Q: What does HSE06@PBE give for neutral Zn on the Ba site in WZnBa₂O₆ (space group Fm-3m) (30-site supercell)?
A: The theoretical largest Eg near the Fermi energy is 4.289 eV and the theoretical gap between the highest occupied and lowest unoccupied levels is 4.289 eV.

In experiments on ScYO3 (amorphous), the band gap is 6.0 eV (film).
Task: estimate the hybrid DFT (HSE06) result for a La-on-Sc substitution in ScYO₃ (space group Pnma) (25% La-doped).
Answer: theoretical largest Eg near the Fermi energy 5.764 eV and theoretical gap between the highest occupied and lowest unoccupied levels 5.764 eV

Q: What does hybrid DFT (HSE06) give for ordered AlP₀.₁₂₅As₀.₆₂₅Sb₀.₂₅ (space group Cm)?
A: The theoretical largest Eg near the Fermi energy is 1.082 eV and the theoretical gap between the highest occupied and lowest unoccupied levels is 1.082 eV.

Task: estimate the hybrid DFT (HSE06) result for a neutral Sn monovacancy in ZrSnCl₆ (space group R-3) (32-site supercell) (remark: doubtful).
Answer: theoretical largest Eg near the Fermi energy 1.411 eV